DFT results

* Sc4MgCo3 in P4/mmm: DFT (r2SCAN) interband ε2 at 0.5 eV 33, interband ε2 at 0.75 eV 23, interband ε2 at 1 eV 29, interband ε2 at 1.25 eV 20, interband ε2 at 1.5 eV 19, interband ε2 at 2 eV 16
* Pd5TlP in P4/mmm: DFT (r2SCAN) average Bader charge of Pd -0.10 e, average Bader charge of Tl 0.43 e, average Bader charge of P 0.05 e
* AcPuN3 in C2/m: DFT (r2SCAN) mh* along b 1.1 m0, valence-band hole effective mass at an angle of 3° to c 11 m0, m* of holes at 3° from the normal to (100) 35 m0
* Ni2Y6Zn in Immm: DFT (r2SCAN) (remark: metallic, and in good metals electrons carry most of the heat) B/G 2.40, speed of longitudinal sound waves 4.13 km/s, transverse elastic wave velocity vt 2.14 km/s, average elastic wave velocity vm 2.40 km/s, θ_Debye 245 K, κph,min 0.55 W/(m·K)
* Cd2Sb2Yb in P-3m1: r2SCAN+rVV10 cadmium electric field gradient (Vzz) 0.24 ×10²¹ V/m², asymmetry parameter of the electric field gradient at Cd 0.00, antimony electric field gradient (Vzz) 1.48 ×10²¹ V/m², asymmetry parameter of the electric field gradient at Sb 0.00, Sb NQCC (absolute value) 19.5 MHz, highest Sb NQR frequency 5.84 MHz
* NTa3Ti3 in Fd-3m: DFT (r2SCAN) distance between the nearest titanium and nitrogen atoms 2.23 angstrom, nearest-neighbour spacing d(Ta–Ta) 2.65 angstrom
* KCdAsO4 in R-3: DFT (r2SCAN) calculated bandgap 3.04 eV
* B2EuIr2 in Fddd: DFT (r2SCAN) unscreened plasma frequency 2.46 eV, vF,rms 3.38 ×10⁵ m/s, ρ·λ 31.1 ×10⁻¹⁶ Ω m², ħω_p,min 2.00 eV, largest intraband plasma frequency 2.74 eV, ρλ product along the best axis 24.3 ×10⁻¹⁶ Ω m²
* CoCrLi2S4 in C2/m: DFT (r2SCAN) electron effective mass along [010] 0.54 m0, me* at 4° from the ab-plane normal 0.75 m0, electron effective mass at 4° from the a axis 2.0 m0
* NiHfSnS3 in Cmcm: r2SCAN+rVV10 me* 0.57 m0
* MgZr5Sn3 in P63/mcm: DFT (r2SCAN) (remark: metallic, and in good metals electrons carry most of the heat) B/G 2.20, speed of longitudinal sound waves 4.90 km/s, transverse elastic wave velocity vt 2.61 km/s, average elastic wave velocity vm 2.92 km/s, θ_Debye 310 K, κph,min 0.72 W/(m·K)
* Cl5Cu2Fr2 in Imma: r2SCAN+rVV10 Fermi-level DOS including spin-orbit effects 0.26 per eV per atom
* Ag4La3Sc in P4/mmm: DFT (r2SCAN) magnetization 0.010 T, spin polarization P at the Fermi energy 7 %
* Ca5Pt2 in C2/c: DFT (r2SCAN) stiffness coefficient c46 -1.2 GPa
* C10H10N2S6Zn in C2/c: r2SCAN+rVV10 valence-band separation Ev1 − Ev2 0.00 eV
* GaMgS4Y in Imma: DFT (r2SCAN) energy above the hull (EAH) 70 meV/atom, cohesive energy per atom 4.50 eV per atom, crystallographic density Dx 3.41 g/cm^3